1. ZrGe2O6 (space group P42/mnm), temperature: 600: DFT (r2SCAN) lattice thermal conductivity along [001] at 600 K obtained by solving the BTE with r2SCAN force constants 5.83 W/(m·K)
2. Al₄GaSb₅ (space group Imm2), temperature: 600: r2SCAN+rVV10 lattice thermal conductivity along [001] at 600 K obtained by solving the BTE with r2SCAN force constants 15.41 W/(m·K)